{"compound": "a-Al₂O₃/a-In₃GaZn₂O₈ interface with a nearby oxygen vacancy", "system": "2.1 Å into the amorphous Al2O3 from interface 2, total charge +2, reaction: H in the O vacancy + H on a nearby anion → the vacancy + H2", "method": "HSE", "remark": "one path at one site in one model; the reactants have a lower arrangement; not checked against measurements", "forward energy barrier [eV]": 0.81, "ΔE = E_final − E_initial [eV]": 0.09}